Calculated properties

WCrGe2Si2 (No. 38)
functional: PBE
DOS within ~0.4 eV of EF: 0.246 states/eV per atom

ZrTiAs2 (P-6m2), Sn substituting for As (next to 6 Zr), 1 in 16
functional: WC
DOS within ~0.4 eV of EF: 0.448 states/eV per atom

HfTa2C3 (No. 12), P at the C position (site 1 of 2), substitution level 1/15
functional: PBE
DOS within ~0.4 eV of EF: 0.289 states/eV per atom

α-tin
functional: MS2
DOS within ~0.4 eV of EF: 0.087 states/eV per atom